DFT results

Calculations on Mo3PtS7Te in Pm (+2.4% uniaxial strain along [100], other dimensions held) with rev-vdW-DF2 yield a strain energy of 5.126 meV per atom and a uniaxial normal stress (compression negative) of 3.532 GPa. With r²SCAN, we obtain for B3Ca5FO9 in Cm an E_form of -3.26 eV/atom.